Simulation summary

r2SCAN+rVV10 gives the reaction C2H4(g) → C2H4* (addition to dangling bonds; one C atom bonds to each site) at the two atoms of one dimer (bare Ge and bare Ge) on 2×1-reconstructed Si(001), otherwise H-terminated (slab model with a 2.36 nm² lateral cell) a distance between C and Ge at the transition state, the shorter of two bonds the reaction forms of 2.18 Å, a distance between C and Ge at the transition state, the longer of two bonds the reaction forms of 2.87 Å and a lower bound on the imaginary mode frequency at the first-order saddle point of 169 cm⁻¹.